At the DFT-PBE level, a (110)-oriented AgNiAl surface (I4mm, No. 107) (4.2 Å thick film) shows a specific surface energy of 1.2 J/m2.
At the SevenNet-l3i5 (machine-learned potential) level, a (001)-oriented rock-salt thallous bromide surface (13.5 Å thick film) shows a specific surface energy of 0.1 J/m2.
At the DFT-PBEsol level, a (11-20)-oriented In5P2As3 surface (R3m, No. 160) (6.4 Å thick film) shows a specific surface energy of 0.6 J/m2.
At the optB88-vdW level, a (110)-oriented ZrTiSi4 surface (F222, No. 22) (6.4 Å thick film) (remark: doubtful: it includes the strain energy of another functional's geometry) shows a specific surface energy of 2.0 J/m2.
Experimentally, SiO2 (phase not stated) has a mean surface energy of 0.287 J/m² (surface free energy in vacuo). At the PBE+D3(BJ) level, a (001)-oriented α-cristobalite silicon(IV) oxide surface (15.8 Å thick film) (remark: doubtful: it includes the strain energy of another functional's geometry) shows a specific surface energy of 2.1 J/m2.
At the PET-OMat-S+D3(BJ) (machine-learned potential) level, a (010)-oriented MgZnO2 surface (Cm, No. 8) (4.9 Å thick film) shows a specific surface energy of 1.5 J/m2.
According to PET-OMat-S (machine-learned potential), a (001)-oriented marcasite-type nickel diarsenide surface (5.4 Å thick film) has a specific surface energy of 1.0 J/m2.
At the CHGNet 0.3.0 (machine-learned potential) level, the (11-20) surface of CoAg (P-6m2) (5.4 Å film) shows a specific surface energy of 0.7 J/m2.